| formula | symmetry | method | result | experiment |
|---|---|---|---|---|
| orthorhombic NiCoFeMn | Pmm2, #25 | WC | magnetic moment per atom 0.89 Bohr magnetons per atom | NiCoFeMn (fcc, Fm-3m): saturation moment per atom = 0.19 μB (as-cast, not at 0 K) |
| YLaTaNbO8 | P2 | HSEsol | theoretical lowest direct bandgap 5.197 eV | - |